Calculations on Cl2CoK2N2O4 (P-1, triclinic) with r2SCAN+U yield an electrons per atom (filled shells, K 3p) of 6.0, a band centre from the valence band top (filled shells, K 3p) of -12.36 eV, an electrons per atom (filled shells, Co 3d) of 7.2, a band centre from the valence band top (filled shells, Co 3d) of -3.14 eV, an electrons per atom (filled shells, N 2p) of 2.5 and a band centre from the valence band top (filled shells, N 2p) of -7.17 eV.
With r2SCAN, we obtain for EuLaO7Zr2 (Imma, orthorhombic) a mean electron mass of 25.00 electron masses.